Simulation summary

1. Ti6CoCu5 (010) (No. 35), 19.4 Å film: DFT-PBEsol surface energy σ 1.88 J m-2
2. Ca2MgRh3, (10-10) film, about 10 Å thick (on the ordered crystal's own axes): DFT-r2SCAN average DOS within approximately ±0.2 eV of the Fermi level 0.659 states/eV per atom
3. NbMo2 (No. 139): BLYP (remark: doubtful: it includes the strain energy of another functional's geometry) formation enthalpy -0.08 eV/atom
4. U2SbN2 (101) (No. 139), 3.6 Å film: HISS (remark: doubtful: it includes the strain energy of another functional's geometry) surface energy σ 0.99 J m-2
5. Cs2NiCl5 (No. 107), Va_Cl[0] (site 2 of 2), 32-atom cell: N12 cell spin magnetic moment 4.999 μB, highest spin moment of any atom 1.385 μB
6. LaIr2Ga2 (No. 139), Sn_Ga, 1 in 10: DFT-PBEsol average DOS within approximately ±0.4 eV of the Fermi level 0.470 states/eV per atom
7. ScIrAl2 (001) (No. 63), 14.0 Å film: DFT-PBEsol WF 4.04 eV
8. MgIn2Ga9 (P4/mmm), Pb substituting for In, 1 in 8: DFT-r2SCAN (remark: doubtful: it relaxed to a cell whose proportions differ from the given one's by over 8%) substitution energy E_sub -0.53 eV
9. SrVCoP2 (I-4m2): DFT-HSE06 average DOS within approximately ±0.2 eV of the Fermi level 0.223 states/eV per atom, electron spin polarization in an energy window around EF 15.65 %, highest spin moment of any atom 1.442 μB
10. LiMnF4 (P21/c), (010) surface, 11.6 Å film: r2SCAN+rVV10 highest spin moment of any atom 3.420 μB
11. Ca2Ag4ZnAl3 (No. 115), Li_Ag (site 3 of 3), 1 in 16: DFT-HSE06 (remark: doubtful: the cells may differ in a second way, such as a distortion that only some of them made, so their differences needn't come from the stated change) average DOS within approximately ±0.4 eV of the Fermi level 0.407 states/eV per atom
12. SrNi2Si2N (100) (No. 139), 5.7 Å film: DFT-HSE06 WF 3.55 eV
13. AuCu3 (I4/mmm), (100) surface, 3.7 Å film: DFT-HSE06 (remark: doubtful: it includes the strain energy of another functional's geometry) surface energy σ 1.30 J m-2
14. RbAgPtF6 (P312): DFT-r2SCAN theoretical largest gap near EF 2.709 eV, theoretical E_gap (HOMO-LUMO) 2.709 eV
15. Ti3WIr2 (101) (No. 123), 8.8 Å film: DFT-r2SCAN mean distance to the closest neighbouring atom 2.579 angstrom, extent of the slab's atomic coordinates along the surface normal 7.590 angstrom, closest atom–atom distance 2.476 angstrom
16. Ta2BSe2 (No. 166), two-dimensional crystal, 2 layers: rev-vdW-DF2 WF 5.31 eV
17. Pd14ZnAs (No. 38), Va_Pd[0] (site 6 of 7), 32-atom cell, from the pure elements: DFT-PBEsol formation energy 1.04 eV
18. Ru2CuAl3 (110) (No. 123), 8.6 Å film: SOGGA average DOS within approximately ±0.2 eV of the Fermi level 0.543 states/eV per atom
19. Ba2CN2I2 (010) (No. 12), 9.5 Å film: PET-OMAD-S (machine-learned potential) surface energy σ 0.24 J m-2
20. Cu3Au-type Pt3Sn (311), 7.2 Å film: r2SCAN+D3(BJ)-ATM+SOC (remark: doubtful: it includes the strain energy of another functional's geometry) surface energy σ 1.87 J m-2
21. FeAuSb4 (110) (No. 10), 12.5 Å film: DFT-r2SCAN WF 4.72 eV
22. ordered Mg0.5Hg0.5S (010) (No. 8), 4.1 Å film: PBEsol+D3 ionization potential 6.19 eV
23. Hf6O (R-3), V substituting for Hf, 1 in 24: DFT-r2SCAN cell parameter a 5.522 angstrom, length of lattice vector c 15.21 angstrom, mean distance between the dopant and the closest atom 2.136 angstrom, relative change in mean atomic volume -1.456 %
24. SnCl2 (No. 12), two-dimensional crystal, 2 layers: r2SCAN+rVV10 effective mass of electrons 0.85 m₀
25. ordered WSe1.5Te0.5 (No. 10): HSE06+D3(BJ) effective mass of electrons 0.46 m₀
26. Ga2AlP3 (010) (No. 9), 5.8 Å film: HSEsol ionization potential 5.96 eV
27. Ba4Au3Zn (No. 25), Au_Zn[0], 32-atom cell: vdW-DF3-opt2 average DOS within approximately ±0.4 eV of the Fermi level 0.744 states/eV per atom
28. CaIrB (No. 12), Hf_Ca, 1 in 12: PET-MAD-S 1.6 (machine-learned potential) (remark: doubtful) substitution energy E_sub 0.77 eV
29. Ag3In5 (No. 25): DFT-PBEsol average DOS within approximately ±0.4 eV of the Fermi level 0.379 states/eV per atom
30. SnTe (Pnma), sheet, 1 layer: vdW-DF2 formation enthalpy -0.20 eV/atom
31. 2H-CuAlO2 (P63/mmc), Pd substituting for Al, 1 in 8: DFT-PBEsol (remark: doubtful: the moment doesn't fit the electron count, so bands are partly filled on this k-mesh) cell spin magnetic moment 0.628 μB, highest spin moment of any atom 0.339 μB
32. ScRuGa (No. 189), Va_Ga[0] (next to 3 Ru and 6 Sc), 27-atom cell: AM05 average DOS within approximately ±0.4 eV of the Fermi level 0.571 states/eV per atom